Simulation summary

Re2PtC (#194), (0001) surface; r²SCAN; surface energy γ 2.01 J/m^2
LaBi7Sc7SbO24 (#146); r²SCAN; net magnetization 0.00 μB/atom